Simulation summary

Q: What does DFT-PBEsol give for RuCoPtIr [P4mm] (on the lattice of RuCoPtNi) (remark: doubtful)?
A: The magnetization M is 0.32 Bohr magnetons per atom.

Task: estimate the DFT-PBEsol result for MnTa [Pmmn] (remark: not the ground state).
Answer: magnetization M 1.17 Bohr magnetons per atom

Q: What does DFT-PBEsol give for LiMn2O3 [C2/c] (remark: not the ground state)?
A: The magnetization M is 1.33 Bohr magnetons per atom.

Q: What does WC give for NaNdZr2O6 [Fm-3m] (at 20 GPa)?
A: The magnetization M is 0.30 Bohr magnetons per atom.

Q: What does DFT-PBE give for CoNiGe2 [Pmm2] (on the lattice of CoNiSn2)?
A: The magnetization M is 0.18 Bohr magnetons per atom.

Q: What does DFT-PBE give for CeRhIn5 [P4/mmm]?
A: The magnetization M is 0.12 Bohr magnetons per atom.

Q: What does DFT-HSE06 give for Cs2TlFeF6 [Fm-3m]?
A: The magnetization M is 0.50 Bohr magnetons per atom.

Task: estimate the DFT-r2SCAN result for KLaRu2O6 [I-42m] (+1.5% biaxial strain in the (001) plane, other dimensions held).
Answer: magnetization M 0.40 Bohr magnetons per atom

Q: What does DFT-r2SCAN give for TiMnO4 [Cmmm]?
A: The magnetization M is 0.50 Bohr magnetons per atom.

Task: estimate the DFT-PBE result for VMnZnAl9 [P-6m2].
Answer: magnetization M 0.15 Bohr magnetons per atom

Measurements on MnPt3 (Pm-3m) find a saturation moment per atom of 1.01 μB (Cu3Au type, 0 K, ordered state).
Q: What does DFT-PBE give for L12 MnPt3 [Pm-3m]?
A: The magnetization M is 1.09 Bohr magnetons per atom.

Task: estimate the DFT-PBE result for TiV2Ni9 [R-3m].
Answer: magnetization M 0.04 Bohr magnetons per atom

Q: What does TPSS give for MnZnO2 [P3m1] (+1.6% uniaxial strain along [1-100]) (remark: not the ground state)?
A: The magnetization M is 1.24 Bohr magnetons per atom.

Q: What does DFT-PBEsol give for VRuO3 [R3c]?
A: The magnetization M is 0.20 Bohr magnetons per atom.

Task: estimate the PBE+D3(BJ) result for VBrCl [Cm] (at 1 GPa).
Answer: magnetization M 0.00 Bohr magnetons per atom

Measurements on TiCo2Al (Fm-3m) find a saturation moment per atom of 0.177 μB (at 4.2 or 5 K).
Q: What does DFT-PBEsol give for TiCo2Al [P4/mmm]?
A: The magnetization M is 0.23 Bohr magnetons per atom.